First-principles data

| Crystal | Space group | Case | Method | Peak relaxation-time-normalized power factor at 300 K [×10¹⁰ W/(m K² s)] | Peak relaxation-time-normalized power factor at 600 K [×10¹⁰ W/(m K² s)] | Peak relaxation-time-normalized power factor at 900 K [×10¹⁰ W/(m K² s)] |
|---|---|---|---|---|---|---|
| tetragonal strontium bismuth tantalate | - | holes | r2SCAN+SOC | 19 | 30 | 36 |
| BaSnSi2O6 | #63 | electrons | HSE06+SOC | 7.2 | 18 | 30 |